ordered Bi$_{2}$S$_{1.5}$Te$_{1.5}$ (Cm, monoclinic), -1.5% biaxial strain in the (0001) plane | PET-OMat-S+D3(BJ) (machine-learned potential) | cell volume per atom: 29 Å³ per atom
hafnium cobalt silicide HfCoSi (R$\bar{3}$m, rhombohedral) | r2SCAN meta-GGA | second-order elastic constant C$_{33}$: 220.8 GPa | second-order elastic constant C$_{44}$: 99.41 GPa | Poisson's ratio (Voigt–Reuss–Hill average): 0.322 | longitudinal acoustic velocity (polycrystalline average): 5.135 km/s | S-wave velocity of the polycrystalline material: 2.631 km/s | Debye temperature (elastic): 347.9 K
Cd$_{3}$STe$_{2}$ (Imm2, orthorhombic) | r2SCAN meta-GGA | electron effective mass m*: 0.10 m₀
Ca-Cu-In-Sn compound CaCu$_{4}$In$_{2}$Sn (R$\bar{3}$m, rhombohedral) | PET-OMat-S (machine-learned potential) | bulk modulus B: 54 GPa
thallium copper titanium selenide TlCuTiSe$_{3}$ (P2$_{1}$/m, monoclinic) | r2SCAN meta-GGA (remark: doubtful) | hole effective mass m$_{h}$* harmonically averaged over directions: 0.777 m₀
SnMg$_{3}$SSe$_{3}$ (Cm, monoclinic) | MACE-MPA-0 (machine-learned potential) | cell volume per atom: 22 Å³ per atom
MoW$_{2}$S$_{5}$Te (P3m1, trigonal) | rVV10 | calculated lowest direct band-gap energy E$_{dir}$: 0.844 eV
CoVAl (I4mm) | GGA-PBEsol | cell volume per atom: 12 Å³ per atom